According to r2SCAN+rVV10, PuOBr2 [Immm] has a mh* along a of 1.2 mₑ. At the r2SCAN+rVV10 level, CuTeSe3 [P-1] shows a Drude plasma frequency of 2.27 eV, a r.m.s. Fermi speed of 3.83 ×10⁵ m/s, a product of resistivity and mean free path of 42.6 ×10⁻¹⁶ Ω m², a ħω_p,min of 0.92 eV, a maximum plasma frequency of 3.57 eV and a best-axis ρλ of 20.0 ×10⁻¹⁶ Ω m². At the r2SCAN+rVV10 shifted to the HSE06 gap level, C8H14S4 [P-1] shows a direct absorption edge (α = 1 μm⁻¹) of 5.01 eV, a computed E_onset − Eg of 0.24 eV, a direct absorption edge (α = 10 μm⁻¹) of 5.61 eV, an absorption coefficient at 589 nm from direct transitions of 0.00 per μm and a maximum theoretical PV efficiency for a 0.5-micrometer-thick absorber (direct absorption only) of 0.0 %. At the r2SCAN level, Fe2Ni3Ir2 [C2/m] shows a 46 component of the elastic stiffness tensor in Voigt notation of 0.2 GPa. At the r2SCAN level, HfAsH [P-6m2] shows a formation energy per atom of -0.98 eV/atom. At the r2SCAN+U level, LiTiSi2O6 clinopyroxene [C2/c] shows a Pugh's ductility index (B/G) of 1.90, a speed of longitudinal sound waves of 8.06 km/s, a shear sound velocity of 4.49 km/s, a mean acoustic wave velocity of 5.00 km/s, a Debye temp. of 675 K and a minimum lattice thermal conductivity κ_min of 2.0 W/mK. According to r2SCAN+rVV10, Sc5SbTe4 [I4/m] has a shear modulus G of 35.1 GPa, an elastic modulus of 90.2 GPa, a Poisson ratio (ν) of 0.28, a density ρ of 5.65 g cm⁻³, a hydrostatic bulk modulus of 69.7 GPa and an AU of 2.0. According to r2SCAN, Sr2Cu3SnGe4 [P-4m2] has an ε2 at 3 eV excluding the intraband (Drude) term of 17 and an ε2 at 5 eV excluding the intraband (Drude) term of 7.6.